Simulation summary

SrAu2SnSe3S (space group P1)
functional: r2SCAN meta-GGA
hole effective mass m_h* harmonically averaged over directions: 0.744 m_0